Computed values

compound  case  method  remark  result
gaseous BMe2(CH2SiMe3)  name: dimethyl(trimethylsilylmethyl)borane  G0W0@ωB97X-D3(BJ)//ωB97X-D3(BJ)  -  IE of occupied level 7, numbered from the top with degenerate levels merged 14.2 eV; IE of occupied level 8, numbered from the top with degenerate levels merged 14.6 eV; IE of occupied level 9, numbered from the top with degenerate levels merged 14.8 eV; IE of occupied level 10, numbered from the top with degenerate levels merged 15.2 eV; IE of occupied level 11, numbered from the top with degenerate levels merged 15.5 eV
gaseous MoO2Cl(NMe2)  name: chloro(dimethylamido)dioxomolybdenum  G0W0@ωB97X-D3(BJ)//ωB97X-D3(BJ)  not checked against measurements  IE of occupied level 7, numbered from the top with degenerate levels merged 13.7 eV; IE of occupied level 8, numbered from the top with degenerate levels merged 14.0 eV; IE of occupied level 9, numbered from the top with degenerate levels merged 14.2 eV; IE of occupied level 10, numbered from the top with degenerate levels merged 14.5 eV; IE of occupied level 11, numbered from the top with degenerate levels merged 14.7 eV; IE of occupied level 12, numbered from the top with degenerate levels merged 16.5 eV
gaseous Ti(CH2SiMe3)Cl3  name: trichloro(trimethylsilylmethyl)titanium  G0W0@ωB97X-D3(BJ)//ωB97X-D3(BJ)  not checked against measurements  IE of occupied level 7, numbered from the top with degenerate levels merged 12.5 eV; IE of occupied level 8, numbered from the top with degenerate levels merged 13.0 eV; IE of occupied level 9, numbered from the top with degenerate levels merged 13.5 eV; IE of occupied level 10, numbered from the top with degenerate levels merged 13.8 eV; IE of occupied level 11, numbered from the top with degenerate levels merged 14.1 eV; IE of occupied level 12, numbered from the top with degenerate levels merged 14.5 eV
gaseous NI3  name: nitrogen triiodide  G0W0@ωB97X-D3(BJ)//ωB97X-D3(BJ)  -  IE of occupied level 7, numbered from the top with degenerate levels merged 19.6 eV
gaseous PH2(tBu)  name: (tert-butyl)phosphine  G0W0@ωB97X-D3(BJ)//ωB97X-D3(BJ)  -  IE of occupied level 7, numbered from the top with degenerate levels merged 15.3 eV; IE of occupied level 8, numbered from the top with degenerate levels merged 15.6 eV; IE of occupied level 9, numbered from the top with degenerate levels merged 17.9 eV
gaseous Nb(OEt)3  name: triethoxoniobium  G0W0@ωB97X-D3(BJ)//ωB97X-D3(BJ)  not checked against measurements  IE of occupied level 7, numbered from the top with degenerate levels merged 13.8 eV; IE of occupied level 8, numbered from the top with degenerate levels merged 14.4 eV; IE of occupied level 9, numbered from the top with degenerate levels merged 14.7 eV; IE of occupied level 10, numbered from the top with degenerate levels merged 15.9 eV; IE of occupied level 11, numbered from the top with degenerate levels merged 16.1 eV; IE of occupied level 12, numbered from the top with degenerate levels merged 16.2 eV
gaseous CoFCl(tmeda)  name: chlorofluoro(tetramethylethylenediamine)cobalt  G0W0@ωB97X-D3(BJ)//ωB97X-D3(BJ)  not checked against measurements  IE of occupied level 7, numbered from the top with degenerate levels merged 9.9 eV; IE of occupied level 8, numbered from the top with degenerate levels merged 10.2 eV; IE of occupied level 9, numbered from the top with degenerate levels merged 10.6 eV; IE of occupied level 10, numbered from the top with degenerate levels merged 10.7 eV; IE of occupied level 11, numbered from the top with degenerate levels merged 10.8 eV; IE of occupied level 12, numbered from the top with degenerate levels merged 11.0 eV
gaseous SnMe2(NH2)  name: amidodimethyltin  G0W0@ωB97X-D3(BJ)//ωB97X-D3(BJ)  not checked against measurements  IE of occupied level 7, numbered from the top with degenerate levels merged 11.7 eV; IE of occupied level 8, numbered from the top with degenerate levels merged 14.0 eV; IE of occupied level 9, numbered from the top with degenerate levels merged 14.2 eV; IE of occupied level 10, numbered from the top with degenerate levels merged 15.0 eV; IE of occupied level 11, numbered from the top with degenerate levels merged 15.4 eV; IE of occupied level 12, numbered from the top with degenerate levels merged 15.8 eV
gaseous Ta(SH)3  name: tris(sulfanyl)tantalum  G0W0@ωB97X-D3(BJ)//ωB97X-D3(BJ)  not checked against measurements; a ground state's spin is unsure  IE of occupied level 7, numbered from the top with degenerate levels merged 22.3 eV; IE of occupied level 8, numbered from the top with degenerate levels merged 22.7 eV
gaseous ZrCl3(NEtMe)  name: trichloro(ethylmethylamido)zirconium  G0W0@ωB97X-D3(BJ)//ωB97X-D3(BJ)  not checked against measurements  IE of occupied level 7, numbered from the top with degenerate levels merged 12.4 eV; IE of occupied level 8, numbered from the top with degenerate levels merged 12.8 eV; IE of occupied level 9, numbered from the top with degenerate levels merged 13.1 eV; IE of occupied level 10, numbered from the top with degenerate levels merged 13.4 eV; IE of occupied level 11, numbered from the top with degenerate levels merged 13.8 eV; IE of occupied level 12, numbered from the top with degenerate levels merged 14.7 eV
gaseous AsFCl2  name: dichlorofluoroarsine  G0W0@ωB97X-D3(BJ)//ωB97X-D3(BJ)  -  IE of occupied level 7, numbered from the top with degenerate levels merged 16.0 eV; IE of occupied level 8, numbered from the top with degenerate levels merged 16.3 eV
gaseous FeCpH  name: (cyclopentadienyl)hydridoiron  G0W0@ωB97X-D3(BJ)//ωB97X-D3(BJ)  not checked against measurements  IE of occupied level 7, numbered from the top with degenerate levels merged 12.0 eV; IE of occupied level 8, numbered from the top with degenerate levels merged 12.5 eV; IE of occupied level 9, numbered from the top with degenerate levels merged 13.5 eV; IE of occupied level 10, numbered from the top with degenerate levels merged 13.5 eV; IE of occupied level 11, numbered from the top with degenerate levels merged 13.9 eV; IE of occupied level 12, numbered from the top with degenerate levels merged 14.1 eV
gaseous Se(OiPr)2  name: diisopropoxoselenium  G0W0@ωB97X-D3(BJ)//ωB97X-D3(BJ)  -  IE of occupied level 7, numbered from the top with degenerate levels merged 13.1 eV; IE of occupied level 8, numbered from the top with degenerate levels merged 13.5 eV; IE of occupied level 9, numbered from the top with degenerate levels merged 13.6 eV; IE of occupied level 10, numbered from the top with degenerate levels merged 13.9 eV; IE of occupied level 11, numbered from the top with degenerate levels merged 15.0 eV; IE of occupied level 12, numbered from the top with degenerate levels merged 15.2 eV
gaseous W(OMe)  name: methoxotungsten  G0W0@ωB97X-D3(BJ)//ωB97X-D3(BJ)  not checked against measurements; a ground state's spin is unsure  IE of occupied level 7, numbered from the top with degenerate levels merged 15.8 eV; IE of occupied level 8, numbered from the top with degenerate levels merged 16.1 eV; IE of occupied level 9, numbered from the top with degenerate levels merged 16.5 eV; IE of occupied level 10, numbered from the top with degenerate levels merged 22.7 eV; IE of occupied level 11, numbered from the top with degenerate levels merged 30.9 eV
gaseous ReO2Br  name: bromodioxorhenium  G0W0@ωB97X-D3(BJ)//ωB97X-D3(BJ)  not checked against measurements  IE of occupied level 7, numbered from the top with degenerate levels merged 14.7 eV; IE of occupied level 8, numbered from the top with degenerate levels merged 15.5 eV; IE of occupied level 9, numbered from the top with degenerate levels merged 15.8 eV; IE of occupied level 10, numbered from the top with degenerate levels merged 25.2 eV; IE of occupied level 11, numbered from the top with degenerate levels merged 29.3 eV; IE of occupied level 12, numbered from the top with degenerate levels merged 29.9 eV
gaseous Y(NEtMe)2(OH)  name: bis(ethylmethylamido)(hydroxo)yttrium  G0W0@ωB97X-D3(BJ)//ωB97X-D3(BJ)  not checked against measurements  IE of occupied level 7, numbered from the top with degenerate levels merged 12.3 eV; IE of occupied level 8, numbered from the top with degenerate levels merged 13.2 eV; IE of occupied level 9, numbered from the top with degenerate levels merged 14.1 eV; IE of occupied level 10, numbered from the top with degenerate levels merged 14.5 eV; IE of occupied level 11, numbered from the top with degenerate levels merged 14.8 eV; IE of occupied level 12, numbered from the top with degenerate levels merged 15.2 eV